Computed values

HISS run on CaLa2Pd3 (P4/mmm) finished: density of states within about 0.4 eV of the Fermi level = 0.493 states/eV per atom